DFT results

At the PBEsol+DMFT level, the (1 1 0) facet of iridium cobalt germanide IrCoGe2 [Fm-3m] (8.5 Å film) shows a largest persistent d-electron local moment in the paramagnet of 0.637 Bohr magnetons, a maximum equal-time d-shell moment of 1.531 Bohr magnetons and a quasiparticle mass enhancement factor m*/m_b of 1.847.
At the PBEsol+DMFT level, the platinum palladium sulfide PtPdS4 [C2/m] shows a largest persistent d-electron local moment in the paramagnet of 0.000 Bohr magnetons and a maximum equal-time d-shell moment of 1.010 Bohr magnetons.
At the PBEsol+DMFT level, the (100) surface of Sr2Ti2As2OF2 [I4/mmm] (6.0 Å film) shows a largest persistent d-electron local moment in the paramagnet of 0.427 Bohr magnetons, a maximum equal-time d-shell moment of 1.534 Bohr magnetons and a quasiparticle mass enhancement factor m*/m_b of 1.311.
At the PBEsol+DMFT level, Al on the Mn site in L12 MnPt3 [Pm-3m] (1 in 8) shows a largest persistent d-electron local moment in the paramagnet of 3.954 Bohr magnetons and a maximum equal-time d-shell moment of 4.061 Bohr magnetons.
According to PBEsol+DMFT, the (110) surface of RhNiCuGa [F-43m] (4.1 Å film) has a largest persistent d-electron local moment in the paramagnet of 0.264 Bohr magnetons, a maximum equal-time d-shell moment of 1.146 Bohr magnetons and a quasiparticle mass enhancement factor m*/m_b of 1.480.
According to PBEsol+DMFT, Ge on the In site in TaRu2In intermetallic [P4/mmm] (1 in 8) has a largest persistent d-electron local moment in the paramagnet of 0.120 Bohr magnetons and a maximum equal-time d-shell moment of 1.475 Bohr magnetons.
At the PBEsol+DMFT level, Pd9Au2Ag intermetallic [P4/mmm] shows a largest persistent d-electron local moment in the paramagnet of 0.107 Bohr magnetons and a maximum equal-time d-shell moment of 0.700 Bohr magnetons.
According to PBEsol+DMFT, TiCr2S6 [C2/m] has a largest persistent d-electron local moment in the paramagnet of 2.530 Bohr magnetons and a maximum equal-time d-shell moment of 2.931 Bohr magnetons.